Computed values

* Pb2Zn2Se3Te (space group R3m): PBEsol (remark: doubtful) average ε∞ 9.542, static refractive index n(0) averaged over directions 3.089
* scandium molybdenum nitride (Sc₂MoN₄) (space group #70): MACE-MPA-0+D3(BJ) (machine-learned potential) θD^el 438.7 K
* tungsten aluminum carbide (W₂AlC) (space group #194), same cell size and shape as Ti₂AlC: HSE06 density of electronic states g(E) within roughly 0.2 eV on either side of the Fermi level 0.452 states/eV per atom
* aluminum antimonide (AlSb) (space group #216), at 1 GPa: PBEsol orientation-averaged phonon thermal conductivity at 300 K 41.02 W/mK, mean phonon thermal conductivity κph at 300 K, excluding phonon-isotope scattering 41.88 W/mK; vs experimental value: AlSb (F-43m) at ambient pressure: thermal conductivity 57 W/(m K) (300 K, lattice part)